Calculated properties

Formula & System & Functional & Remark & Result \\
\hline
(101)-oriented alpha-cristobalite SiO$_{2}$ with a silanol number of 4.9 OH/nm2 (all single silanols) & reaction O-As(NMe2)2* + H2O → O-As(NMe2)(OH)* + HNMe2 (co-reactant's ligand exchange; following O-H* + As(NMe2)3 → O-As(NMe2)2* + HNMe2; the grafted As is bonded to one O of the surface), 1.63 nm² cell & RPBE//r2SCAN+rVV10 & not checked against measurements & reactant adsorption energy (negative if bound) -0.35 eV; energy of the separated products relative to the separated reactants -0.34 eV; E(separated products) − E(separated reactants) at the best site found -0.45 eV; ΔE (separated reactants → adsorbed products, before desorption) 0.94 eV \\
clean (010)-oriented β-Ga$_{2}$O$_{3}$ surface & etch step CF3I(g) → CF3 (on 1 O) + I (on 2 Ga), with the surface's Ga-O formed, and Ga-O and Ga-O parted (CF3I breaking its C-I bond), 1.37 nm² cell & RPBE//r2SCAN+rVV10 & not checked against measurements; the surface is metastable, as it has a lower form & reactant adsorption energy (negative if bound) -0.15 eV; E$_{rxn}$ (product minus isolated reactants) -2.46 eV \\
clean GaN(10$\bar{1}$0) with one Al atom substituted at the nearest same-type surface site not bonded to the reaction site & reaction Ga(CH3)3(g) → Ga(CH3)2* + CH3* (dissociative adsorption; Ga(CH3)2 goes to the N atom and CH3 to the Ga atom) at two bonded surface atoms (bare Ga and bare N), 1.32 nm² cell & r2SCAN+rVV10 & not checked against measurements & adsorption energy before reaction (negative if bound) -1.68 eV; energy change on going from the separated reactants to the product -2.57 eV \\
(111) surface of silicon with every outermost atom terminated by a single hydrogen atom & etch step (*Si)3Si(OCH3) + HF(g) → (*Si)2SiF(OCH3) + *SiH (HF breaking the Si-Si back bond), 1.15 nm² cell & HSE06-D3(BJ)//r2SCAN+rVV10 with a CCSD(T) cluster correction & not checked against measurements & reactant adsorption energy (negative if bound) -0.37 eV; E$_{rxn}$ (product minus isolated reactants) -0.45 eV \\
bare InN(10$\bar{1}$0) surface & reaction NH3(g) → NH2* + H* (dissociative adsorption; NH2 goes to the In atom and H to the N atom) at two top atoms that face each other across a trough (bare In and bare N), 1.61 nm² cell & HSE06-D3(BJ)//r2SCAN+rVV10 & not checked against measurements & adsorption energy before reaction (negative if bound) -1.46 eV; energy change on going from the separated reactants to the product -1.69 eV \\
Ge(110), with one H on each top Ge atom & etch step (*Ge)(*GeH)2Ge• + NF3(g) → (*Ge)(*GeH)2GeF + NF2(g) (the dangling bond taking F from NF3), 1.36 nm² cell & r2SCAN+rVV10 & not checked against measurements & reactant adsorption energy (negative if bound) -0.15 eV; energy of the separated products relative to the separated reactants -2.32 eV; energy of the adsorbed products relative to the separated reactants -2.47 eV; desorption energy of the gas-phase product 0.15 eV \\
hydroxylated α-Al$_{2}$O$_{3}$(0001), with 15.3 bridging OH per nm² & reaction OH* + N2H4 → NHNH2* + H2O (surface group's replacement), 1.37 nm² cell & HSE06-D3(BJ)//r2SCAN+rVV10 & not checked against measurements & reactant adsorption energy (negative if bound) -0.67 eV; E(separated products) − E(separated reactants) at the best site found 0.61 eV \\
bare In0.5Ga0.5As(110) & etch step *GaCl + HCl(g) → *GaCl-Cl + H (on 1 As), where Cl is shared with In (HCl splitting its H-Cl bond; once the site has reacted with 1 HCl), 1.46 nm² cell & rev-vdW-DF2//r2SCAN+rVV10 & not checked against measurements; the alloy is an ordered stand-in & reactant adsorption energy (negative if bound) -0.70 eV; E$_{rxn}$ (product minus isolated reactants) -0.36 eV \\
hydrogen-terminated (100) surface of Si$_{0.5}$Ge$_{0.5}$ (2×1 reconstruction, one H per dimer atom) & reaction Si-H* + AlCl3 → Si-AlCl2* + HCl (ligand exchange on a hydrogen-ended surface), 1.22 nm² cell & HSE06-D3(BJ)//r2SCAN+rVV10 & not checked against measurements; one random arrangement of the alloy & adsorption energy before reaction (negative if bound) -0.96 eV; overall reaction energy, from separated reactants to separated products 0.69 eV; reaction energy ΔE, separated reactants → adsorbed products (before desorption) 0.16 eV; E$_{des}$ of the gaseous product 0.54 eV \\
pristine (101) facet of anatase TiO$_{2}$ & etch step NF3(g) → F (on 1 Ti) + F (on 2 Ti) + NF (on 1 O), which frees NOF, with the surface's Ti-O and Ti-O parted (NF3 breaking its N-F bond), 1.16 nm² cell & ωB97M-V//r2SCAN+rVV10 & not checked against measurements & adsorption energy before reaction (negative if bound) -0.43 eV; energy change from the separated reactants to the product -3.88 eV \\
α-phase AlF$_{3}$(11$\bar{2}$0) & ligand transfer F* + HI → I* + HF, which hands I to a top Al atom (originally bonded to 5 F), 1.39 nm² cell & r2SCAN+rVV10 & not checked against measurements & adsorption energy before reaction (negative if bound) -0.62 eV; net reaction energy including product desorption, relative to the separated reactants 0.36 eV; reaction energy before product desorption, relative to the separated reactants -0.74 eV; desorption energy (E$_{des}$) of the gas-phase product 1.09 eV \\
hydroxylated m-HfO$_{2}$($\bar{1}$11) with 2.3 terminal OH, 2.3 bridging OH and 2.3 H$_{2}$O per nm² & reaction O-H* + BCl3 → O-BCl2* + HCl (first ligand exchange), 1.31 nm² cell & HSE06-D3(BJ)//r2SCAN+rVV10 & not checked against measurements; includes a rearrangement of the surface; other bonds change too & reactant adsorption energy (negative if bound) -2.32 eV \\
(100)-oriented HfF$_{4}$ surface & ligand transfer F* + SiCl4 → Cl* + SiFCl3, which hands Cl to a top Hf atom (originally bonded to 6 F; already with 1 Cl in place of as many F), 1.52 nm² cell & RPBE//r2SCAN+rVV10 & not checked against measurements & adsorption energy before reaction (negative if bound) 0.66 eV; net reaction energy including product desorption, relative to the separated reactants 0.48 eV; reaction energy before product desorption, relative to the separated reactants 0.93 eV; desorption energy (E$_{des}$) of the gas-phase product -0.45 eV \\
amorphous Si$_{2}$N$_{2}$O with NH$_{2}$, OH and NH surface densities of 1.7, 3.4 and 3.4 nm⁻², respectively & etch step (*N)(*O)2Si(NH2) + HF(g) → (*N)(*O)2SiF + NH3(g) (HF replacing NH2), at the Si that starts bonded to O at 1.63, O at 1.64, N at 1.71 and N at 1.72 Å, whose 1.71 Å bond breaks, 1.18 nm² cell & r2SCAN+rVV10 & not checked against measurements; one patch of a glass that a learned potential made; one site of one small amorphous model; the surface is metastable, as it has a lower form & reactant adsorption energy (negative if bound) -0.99 eV \\
clean GaAs(110) & reaction Ga(C2H5)3(g) → Ga(C2H5)2* + C2H5* (dissociative adsorption; Ga(C2H5)2 goes to the As atom and C2H5 to the Ga atom) at two top atoms that face each other across a trough (bare Ga and bare As), 1.35 nm² cell & rev-vdW-DF2//r2SCAN+rVV10 & not checked against measurements & adsorption energy before reaction (negative if bound) -1.06 eV; energy change on going from the separated reactants to the product -1.21 eV \\
a-Si$_{3}$N$_{4}$ (4.3 F nm⁻², 4.3 NH nm⁻²) & etch step (*N)3SiF + H(g) → (*N)2SiHF + *N• (H• breaking the Si-N back bond, from the Si side), at a site with one Si that starts bonded to F at 1.58, N at 1.73, N at 1.77 and N at 1.80 Å, whose 1.80 Å bond breaks, 1.16 nm² cell & HSE06-D3(BJ)//r2SCAN+rVV10 & not checked against measurements; one patch of a glass that a learned potential made; one site of one small amorphous model; the surface is metastable, as it has a lower form & reactant adsorption energy (negative if bound) 0.03 eV \\